Calculated properties

| Formula | Symmetry | Case | Functional | Result | experiment |
|---|---|---|---|---|---|
| Sc$_4$SeS$_4$ | C222$_1$ | - | r2SCAN meta-GGA | density 3.49 g/cm³; energy above competing phases 64 meV/atom; cohesive energy 5.49 eV/atom; states at Fermi level 0.32 per eV per atom | - |
| BiMgO(PO$_4$) | P2$_1$/c | - | HSE06 hybrid DFT | calculated band gap 5.35 eV | - |
| Sr$_3$GeO$_4$(O$_2$) | Pbcn | - | r2SCAN meta-GGA | net moment 0.00 μB/atom | - |
| Al$_3$VO$_6$ | Pna2$_1$ | (010)-oriented surface | r2SCAN+U | ionization energy 6.30 eV | - |
| Ti$_3$Mo$_2$Ru$_2$ | R$\bar{3}$m | (10$\bar{1}$7)-oriented surface | r2SCAN meta-GGA | work function 4.56 eV | - |
| Sc$_4$Hf$_8$Ta$_4$C$_{15}$ | P2/m | - | r2SCAN meta-GGA | shear modulus 177 GPa; Young's modulus 422 GPa | - |
| Ac$_2$AgPO$_2$ | P6$_3$/mmc | - | r2SCAN meta-GGA | shear modulus 48 GPa; Young's modulus 124 GPa | - |
| TiO2 | I4/mmm | - | r2SCAN+U | shear modulus 62 GPa; Young's modulus 168 GPa | TiO2 (phase not stated): Young's modulus 276 GPa; TiO2 (rutile, P42/mnm): shear modulus 113.1 GPa |
| GaN | Pm-3n | - | HSE06 hybrid DFT | energy of formation -0.41 eV/atom | GaN (P63mc): formation enthalpy -160 kJ/mol |
| Li$_2$Al$_7$O$_2$N$_6$F | I$\bar{4}$m2 | - | r2SCAN meta-GGA | mean surface energy of the equilibrium shape 1.73 J/m²; share of the equilibrium shape on its main form of face 42 %; flatness of the equilibrium shape 1.99; elongation of the equilibrium shape 1; sphericity of the equilibrium shape 0.83; formation energy of a 5 nm particle -1.902 eV per atom | - |
| Sr$_4$ZrGe$_3$O$_{12}$ | Im$\bar{3}$m | - | r2SCAN meta-GGA | net moment 0.00 μB/atom | - |
| Mo$_{25}$Re$_3$ | Amm2 | - | r2SCAN meta-GGA | energy of formation 0.02 eV/atom | - |